Simulation summary

crystal	space group	system	method	calculated energy band gap [eV]
strontium magnesium palladium germanide (SrMgPdGe₂)	I4̄m2	under +1.5% shear between [100] and [001]	HSE06	0.0
AlGa₄BAs₆	P3m1	constrained to the Ga₄AlBP₆ lattice	r2SCAN0	1.8